Calculated properties

compound; system; method; remark; in-plane σ_bulk parallel to the 5.21 Å cell edge at the same strain (σ > 0 in tension) [GPa]; yy component of the bulk stress tensor at equal strain (x along the 5.21 Å cell vector, z along the film normal, positive for tension) [GPa]; σ12 magnitude for bulk material strained to match the film (axis 1 along the 5.21 Å cell edge, axis 2 in-plane) [GPa]; surface stress component parallel to the 5.21 Å lattice vector (positive = tensile) [N/m]; in-plane surface stress normal to the 5.21 Å lattice vector (positive = tensile) [N/m]; shear surface stress along the 5.21 Å cell edge (absolute value) [N/m]
a free-standing (011) film of 8 cation layers cut from monoclinic (P21/c) ZrO2; at +1.5% biaxial strain, bare; r²SCAN+rVV10; not checked against measurements; 4.29; 4.24; 0.61; -2.47; 1.18; 0.28